Computed values

Calculations on a Br_Se center (site 1 of 2) in HfSeS (P-3m1) (substituted fraction x = 1/16) with r2SCAN+D3(BJ) yield a substitution energy of -0.1 eV.
Calculations on HfTa4C5 (tetratantalum hafnium pentacarbide) (R-3m) with optB88-vdW yield a DOS near E_F (about ±0.4 eV) of 0.285 states/eV per atom.
With MACE-MPA-0 (machine-learned potential), we obtain for rock-salt magnesium selenide (Fm-3m) a mean atomic volume of 21 A^3/atom.
With PET-MAD-S 1.6 (machine-learned potential), we obtain for TaNbP2 (Imm2) a mean atomic volume of 16 A^3/atom.
With r2SCAN, we obtain for the VWN2 (100) surface (Imm2) (7.1 Å slab) a DOS near E_F (about ±0.2 eV) of 0.508 states/eV per atom.
Calculations on the (001) surface of ZnSn2O5 (Cmcm) (10.4 Å film) with PBEsol+U yield an E_vac − E_CBM of 6.0 eV.
With r2SCAN, we obtain for the GeSi3C3Sn (11-20) surface (R3m) (6.7 Å slab) an E_vac − E_CBM of 4.3 eV.
With HSE06@PBE, we obtain for the (001) surface of KSbSe2 (P2/c) (18.8 Å film) an ionization energy of 5.3 eV.